Computed values

## PdSrSb (P-6m2), +2% uniaxial strain along [1-100]
PBEsol results
DOS within ~0.2 eV of EF: 0.514 states/eV per atom
average band velocity magnitude at EF: 5.790 10⁵ m/s
E_strained − E_unstrained: 3.025 meV atom⁻¹
uniaxial stress (tension positive): 1.785 GPa

## TiNb₃C₂Ge₂ (P3m1)
r2SCAN results
theoretical VBM–CBM gap: 0.0 eV

## Ti₆GeSi₂ (P-62m)
HSE06 results
formation energy per atom: -0.7 eV/atom

## tungstenite (tungsten(IV) sulfide) (P6₃/mmc), +3% uniaxial strain along [11-20]
optB88-vdW results
E_strained − E_unstrained: 10.51 meV atom⁻¹
uniaxial stress (tension positive): 5.919 GPa

## InLaSe₃ (P2₁/m)
PBEsol results
remark: doubtful
average high-frequency dielectric constant: 9.185
n∞ (orientational average): 3.031

## AlZn₃Ni₄ (I4/mmm), at 5 GPa
HSE03 results
lowest zone-center optical phonon frequency (negative if imaginary): 165.8 cm-1

## Sn₂SiS₂Se₄ (P3m1), on the lattice of Sn2GeS2Se4
rVV10 results
theoretical lowest direct bandgap: 0.290 eV

## Ti₂ZrS₅Se (P3m1)
r2SCAN+D3(BJ) results
V/N: 21 A^3/atom

## Au₂Ag₄NaRbS₄ (C2/m)
BLYP results
V/N: 30 A^3/atom

## NbTa₃CN₃ (Pm)
PBEsol results
DOS within ~0.2 eV of EF: 0.403 states/eV per atom
arithmetic mean of the Voigt and Reuss shear moduli: 226.2 GPa
Young's modulus (Voigt–Reuss–Hill average): 555.8 GPa
ν (Hill average): 0.228
aggregate compressional wave velocity VP: 6.953 km s⁻¹
transverse acoustic velocity vT in polycrystalline form: 4.125 km s⁻¹

## Y₂LaF₃At₆ (Cm)
PET-MAD-S 1.6+D3(BJ) (machine-learned potential) results
formation energy per atom: -2.5 eV/atom

## SnCa₆Se₂S₆ (Fm-3m)
PET-OMat-S (machine-learned potential) results
K0: 47 GPa

## InSeS (P2₁/c)
LDA results
theoretical lowest direct bandgap: 1.384 eV

## LaPtAsO6 (P312)
HISS results
remark: doubtful
mh* (harmonic average over directions): 2.937 mₑ

## NbP₄ (C2/c), on the lattice of MoP4
HSE06 results
theoretical VBM–CBM gap: 0.0 eV

## BiCaAsO₆ (P312)
BEEF-vdW results
V/N: 14 A^3/atom